1. GeH$_{4}$ on the clean wurtzite ZnO(10$\bar{1}$0) surface, adsorbed without dissociation, 0.75/nm²: r²SCAN+rVV10 (remark: at best metastable, as a reacted form is lower in r2SCAN+rVV10) shortest interfacial H-Zn bond, adsorbate H to substrate Zn 2.04 Å, largest change in d(Ge–H) from the free to the adsorbed molecule 0.026 Å